Calculated properties

At the level of a mean-field microkinetic model on RPBE//rev-vdW-DF2 (worse than guessing on published processes), Hf(N(CH<sub>3</sub>)<sub>2</sub>)4/SiH<sub>3</sub>CH<sub>3</sub> thermal ALD of HfSi on the Si-terminated HfSi(210) surface (axes b < c < a) (doses: 10 Pa for 2 s then 100 Pa for 10 s, with 5 s purges) (remark: this model missed its lab check; growth from the precursor alone may be false; the model has no sink for the precursor's carbon, so any that stays limits growth; saturation is unsure, as dense layers rebuild the surface; no growth of HfSi; that may be false, as this functional puts deposition too far uphill) shows a net Hf atom uptake per ALD cycle at 100 °C of 0.00 atoms/nm², a net Si atom uptake per ALD cycle at 100 °C of 0.00 atoms/nm², a net Hf atom uptake per ALD cycle at 200 °C of 0.00 atoms/nm², a net Si atom uptake per ALD cycle at 200 °C of 0.00 atoms/nm², a net Hf atom uptake per ALD cycle at 300 °C of 0.00 atoms/nm² and a net Si atom uptake per ALD cycle at 300 °C of 0.00 atoms/nm².

According to a mean-field microkinetic model on RPBE//rev-vdW-DF2 (worse than guessing on published processes), thermal ALD of HfN on Hf/N-terminated HfN(100) from HfCpCl3, then (CH3)3CNH2 (doses: 10 Pa for 2 s then 100 Pa for 10 s, with 5 s purges) (remark: this model missed its lab check; the model lacks some of a nitride's states, so a lack of growth may be false; growth from the precursor alone may be false; the model has no sink for the precursor's carbon, so any that stays limits growth; no growth of HfN; that may be false, as this functional puts deposition too far uphill) has a net Hf atom uptake per ALD cycle at 100 °C of 0.00 atoms/nm² and a net N atom uptake per ALD cycle at 100 °C of 0.00 atoms/nm².